DFT results

WC run on GeSSe (I212121) finished: m_e* = 0.64 m_e
r²SCAN+D4 run on BiBr3Cl3HgK (#1) finished: m_e* = 0.84 m_e
GGA-PBEsol run on F6LiRu (#149) (remark: doubtful) finished: m_e* = 5.26 m_e
HLE17 run on AsRhZr (#216) (remark: doubtful) finished: m_e* = 2.61 m_e
DFT-LDA run on Ag2YInI6 (R3) finished: m_e* = 0.60 m_e
PBEsol+D4+SOC run on B2GaNP2 (#156) (remark: doubtful) finished: m_e* = 0.24 m_e
mBJ run on BGa2P3 (#119) finished: m_e* = 0.42 m_e
r²SCAN+D3(BJ)-ATM run on MgAgAsO4 (Cmcm) finished: m_e* = 0.34 m_e